[PBEsol] Al3Zr5 (I4/mcm, No. 140): density = 5.57 g/cm^3, formation energy ΔE_cp relative to the most competing phases = 53 meV/atom, DOS at E_F = 1.38 per eV per atom; vs observed: Al3Zr5 (phase not stated): density 5.392 g/cm³ (X-ray density)
[r²SCAN's bands fitted to HSE06's (with spin-orbit coupling)] Se8S (C2, No. 5): band-gap energy of the bands employed, from HSE06 with spin-orbit coupling (SOC) = 1.69 eV
[r2SCAN] MoNbCN (Pmm2, No. 25): ΔH_f = -0.71 eV atom⁻¹
[r2SCAN] Cr2U2C3 (C2/m, No. 12) (remark: the magnetic order is undecided): largest site-resolved magnetic moment = 0.46 μB, saturation magnetic polarisation J_s = 0.00 T, abs(P(E_F)) = 0.00 %, ferromagnetic stabilization energy relative to the lowest competing magnetic order = -3 meV per magnetic atom
[r2SCAN] Pd2Ba3 (P-3m1, No. 164): net magnetization = 0.00 Bohr magnetons per atom
[r2SCAN] ordered PdTe0.5S0.5 (P-4m2, No. 115): density = 6.71 g/cm^3, formation energy ΔE_cp relative to the most competing phases = 99 meV/atom, DOS at E_F = 0.15 per eV per atom
[r2SCAN] Al4Mn5CdAs4Se6 (R3m, No. 160): calculated E_g = 0.36 eV
[r2SCAN] MoTi2Si (Ama2, No. 40), (131) slab: E_surf = 2.16 J/m2
[r2SCAN] Zn4PtNi3 (P4/mmm, No. 123): lowest principal value of ρ_e-ph at room temperature from the r2SCAN functional = 2.78 micro-ohm cm
[PBEsol] Sc2AsTe (P63/mmc, No. 194): shear modulus μ = 53 GPa, Young's modulus E = 131 GPa
[r2SCAN] InZn2Ta3C (Fd-3m, No. 227): calculated E_g = 0.00 eV
[r²SCAN+D4] AgSbTe3 (R-3m, No. 166): ΔH_f = -0.06 eV atom⁻¹